r2SCAN+rVV10 run on CsCeHgBr6 (P312) finished: absolute value of eQV_zz/h at the mercury nucleus = 24.3 MHz, max. NQR freq. (Hg) = 12.2 MHz
r2SCAN run on BaAu2Ga (Pmmn) finished: absolute value of eQV_zz/h at the gold nucleus = 306 MHz, max. NQR freq. (Au) = 154 MHz
r2SCAN run on LaIr3Si2 (#191) finished: absolute value of eQV_zz/h at the iridium nucleus = 197 MHz, max. NQR freq. (Ir) = 105 MHz
r2SCAN run on LaPdAgAu (#160) finished: absolute value of eQV_zz/h at the gold nucleus = 241 MHz, max. NQR freq. (Au) = 121 MHz
r2SCAN run on CuAuZn4 (#12) finished: absolute value of eQV_zz/h at the gold nucleus = 218 MHz, max. NQR freq. (Au) = 110 MHz
r2SCAN run on Pd2AuAl3 (#123) finished: absolute value of eQV_zz/h at the gold nucleus = 50.2 MHz, max. NQR freq. (Au) = 25.1 MHz
r2SCAN run on La2IrGa8 (#123) finished: absolute value of eQV_zz/h at the iridium nucleus = 58.1 MHz, max. NQR freq. (Ir) = 29.0 MHz
r2SCAN run on Hf2IrPt5 (#55) finished: absolute value of eQV_zz/h at the iridium nucleus = 101 MHz, max. NQR freq. (Ir) = 52.1 MHz
r2SCAN run on Sr2IrPt3Ge4 (P-4m2) finished: absolute value of eQV_zz/h at the iridium nucleus = 102 MHz, max. NQR freq. (Ir) = 51.0 MHz
r2SCAN run on CaIrAl (#57) finished: absolute value of eQV_zz/h at the iridium nucleus = 328 MHz, max. NQR freq. (Ir) = 168 MHz
r2SCAN run on LaHgSi (Cmcm) finished: absolute value of eQV_zz/h at the mercury nucleus = 14.6 MHz, max. NQR freq. (Hg) = 7.76 MHz, EFG asymmetry (Si) = 0.03
r2SCAN run on Ba2AuGa3Sn4 (#115) finished: absolute value of eQV_zz/h at the gold nucleus = 87.5 MHz, max. NQR freq. (Au) = 43.8 MHz
r2SCAN run on PdAuGa2 (C2/m) finished: absolute value of eQV_zz/h at the gold nucleus = 422 MHz, max. NQR freq. (Au) = 228 MHz
r2SCAN run on NbAu (P4/mmm) finished: absolute value of eQV_zz/h at the gold nucleus = 230 MHz, max. NQR freq. (Au) = 115 MHz
r2SCAN run on Ti2IrPd (P4/mmm) finished: absolute value of eQV_zz/h at the iridium nucleus = 92.4 MHz, max. NQR freq. (Ir) = 46.2 MHz
r2SCAN run on Sr2Pd3AuGe4 (#115) finished: absolute value of eQV_zz/h at the gold nucleus = 96.2 MHz, max. NQR freq. (Au) = 48.1 MHz
r2SCAN run on Rb2BaOsO4 (#82) finished: absolute value of eQV_zz/h at the osmium nucleus = 652 MHz, max. NQR freq. (Os) = 326 MHz, EFG asymmetry (O) = 0.33
r2SCAN run on Ta2Ni9Ir (#2) finished: absolute value of eQV_zz/h at the iridium nucleus = 261 MHz, max. NQR freq. (Ir) = 132 MHz
r2SCAN+U run on MnIrAsO6 (#163) finished: absolute value of eQV_zz/h at the iridium nucleus = 19.8 MHz, max. NQR freq. (Ir) = 9.88 MHz
r2SCAN run on MnAu2 (#139) finished: absolute value of eQV_zz/h at the gold nucleus = 181 MHz, max. NQR freq. (Au) = 90.4 MHz
r2SCAN+U run on Sr3NiIr2O9 (#164) finished: absolute value of eQV_zz/h at the iridium nucleus = 38.9 MHz, max. NQR freq. (Ir) = 19.4 MHz
r2SCAN run on LuIrH3 (#63) finished: absolute value of eQV_zz/h at the iridium nucleus = 420 MHz, max. NQR freq. (Ir) = 210 MHz
r2SCAN+rVV10 run on Ba2SrCu (#63) finished: absolute value of eQV_zz/h at the strontium nucleus = 25.2 MHz, max. NQR freq. (Sr) = 4.11 MHz, main component Vzz of the EFG tensor at Cu = -3.41 ×10²¹ V/m², EFG asymmetry (Cu) = 0.87, absolute value of eQV_zz/h at the copper nucleus = 18.2 MHz, max. NQR freq. (Cu) = 10.2 MHz
r2SCAN run on Ca2Pt3AuSi4 (#115) finished: absolute value of eQV_zz/h at the gold nucleus = 58.1 MHz, max. NQR freq. (Au) = 29.1 MHz
r2SCAN run on Ti2IrPdCu2Al2 (#115) finished: absolute value of eQV_zz/h at the iridium nucleus = 43.8 MHz, max. NQR freq. (Ir) = 21.9 MHz
r2SCAN run on Sc4RuIr2 (#166) finished: absolute value of eQV_zz/h at the iridium nucleus = 14.2 MHz, max. NQR freq. (Ir) = 7.12 MHz
r2SCAN+rVV10 run on PdIrTe6 (#148) finished: absolute value of eQV_zz/h at the iridium nucleus = 65.8 MHz, max. NQR freq. (Ir) = 32.9 MHz
r2SCAN run on La2Ni3IrAs4 (P-4m2) finished: absolute value of eQV_zz/h at the iridium nucleus = 258 MHz, max. NQR freq. (Ir) = 129 MHz
r2SCAN run on Sr6RuIr2O12 (#12) finished: absolute value of eQV_zz/h at the iridium nucleus = 303 MHz, max. NQR freq. (Ir) = 151 MHz
r2SCAN run on SrCa2Al2 (#12) finished: absolute value of eQV_zz/h at the calcium nucleus = 2.92 MHz, max. NQR freq. (Ca) = 0.598 MHz, main component Vzz of the EFG tensor at Al = 1.74 ×10²¹ V/m², EFG asymmetry (Al) = 0.13, absolute value of eQV_zz/h at the aluminum nucleus = 6.18 MHz, max. NQR freq. (Al) = 1.85 MHz
r2SCAN run on Ca2Ir3Ge (#166) finished: absolute value of eQV_zz/h at the iridium nucleus = 450 MHz, max. NQR freq. (Ir) = 226 MHz
r2SCAN+U+rVV10 run on KHgMnCl5 (C2/c) finished: absolute value of eQV_zz/h at the mercury nucleus = 192 MHz, max. NQR freq. (Hg) = 97.0 MHz